DFT results

With HSE06, we obtain for a freestanding sheet of InSe (biaxial in-plane strain ε = -2%) an ionization potential (IP) of 6.56 eV. Calculations on a freestanding sheet of WSSe (biaxial in-plane strain ε = +2%) with PBE (remark: doubtful) yield an ionization potential (IP) of 5.00 eV. With PBEsol, we obtain for a freestanding sheet of GeSe (biaxial in-plane strain ε = +3%) an ionization potential (IP) of 4.75 eV. With PBE, we obtain for a freestanding sheet of SnSSe an ionization potential (IP) of 5.92 eV.